Calculated properties

zinc-blende ZnS(110) at 1 ML H2S (one per top Zn), a third of it split into SH and H, C atom (in C6H7N; bonded to H and 2 C; one of 5 alike) of reacted aniline (bonded to the surface, from which H2S came loose), areal coverage of 0.82 per square nanometer
functional: r2SCAN+rVV10
remark: the surface is metastable, as it has a lower form; other products may be lower
d(C–H): 1.08 Å
C-C bond distance: 1.39 Å
height h above the top non-H atom of the adsorbate-free slab: 1.7 Å

a free-standing (001) film of 6 cation layers cut from polar orthorhombic (Pca21) ZrO2, polar axis c, 1×2 cell, with 2 × (OH⁻ added on the positive face and H⁺ added on the negative face), doped with 2 Sc for Zr and 1 O vacancy per 53 Å² cell, dopants in the outermost cation layer at the polarization's positive face
functional: r2SCAN+rVV10
remark: not checked against measurements; includes a lasting rearrangement of the host; sensitive to the arrangement of H
change in the vacuum level difference across the slab relative to the undoped slab (positively polarised face minus negatively polarised face): 0.14 eV

Cu(111) (clean surface), surface Cu atom (bonded to 9 Cu, and to C of the adsorbate; 0.2 Å above the adsorbate-free surface's top heavy atom; one of 4 alike) beside intact adsorbed Co2(CO)8, areal coverage of 1.14 per square nanometer
functional: RPBE ΔSCF on r2SCAN+rVV10 geometries
remark: its lab check passed, but had no case like this; at best metastable, as a reacted form is lower
Cu 2p3/2 binding energy (referenced to the Fermi level, calibrated to one measured line): 933.15 eV
Cu 2p3/2 CLS relative to the substrate component: 0.34 eV

beta-Ga2O3, Au dopant on a Ga site, 6-coordinate Ga site, mean Ga–O bond length 2.00 Å, spin-only moments 1 μB (charge +1) and 0 μB (charge 0)
functional: DD-r2SCAN
remark: such barriers missed their lab check, and real ones can be far lower
nonradiative electron capture barrier in the Marcus approximation, charge state +1 before capture: 0.62 eV

cubic C [Fd-3m], Au at a substitutional site, q = -1, S = 1, approx. C3v
functional: DD-PBE0 on HSE06 geometries
total spin population on the Au atoms: 0.48 electrons
total spin population on the C atoms: 1.52 electrons

4H-SiC [P63mc], As on Si's site next to Sc on Si's site, on the hexagonal site of Si and the quasi-cubic site of Si, net spin 1 μB at charge +1 and 0 μB at charge 0
functional: r2SCAN
remark: one charge would lose its carrier to a band; such energies were too low in their lab check
classical (Franck-Condon) emission energy for radiative electron capture at charge +1: 2.32 eV
Franck-Condon photoionization energy for hole release from charge +1: 0.29 eV

a shorted capacitor of polar (Pca21) HfO2 (111) between Co(0001) electrodes, 6 cation planes thick, hcp Co strained to fit the film, abrupt single-domain model, polarization counted from cubic fluorite
functional: r2SCAN+rVV10
remark: not checked against measurements; an electrode reconstructed
out-of-plane electric field in the film (negative when opposite to the polarization): 0.9 MV/cm

hydroxylated monoclinic HfO2(-111), with 2.3 terminal OH and 2.3 bridging OH per nm², recoil ejection of Hf from the surface, kick along the outward normal to the Hf atom, which has 6 Hf-O bonds to the surface and lies 2.28 Å below the highest atom, 1.31 nm² cell at 0 K
functional: r2SCAN molecular dynamics
remark: not checked against measurements; it probably comes clear as an ion, and the cost of making it neutral is counted; may be off, as the trajectory didn't conserve energy well; it passes close to another atom; a weaker kick sends it skimming sideways, and might free it in the end
minimum recoil energy for the Hf to leave as HfO2(OH): 21.5 eV